rutile titanium(IV) oxide, F dopant on an O site, charge 0, spin 1/2, about Cs symmetry, nucleus: Ti with 6 O at 1.88 to 2.01 Å, 2.84 Å from the atom with the most spin | hybrid DFT (HSE06) (remark: hardly checked against measurements for such a metal; the orbital term is left out, and may be large) | axial ⁴⁷Ti hyperfine coupling b (A∥ = a + 2b) -1.32 MHz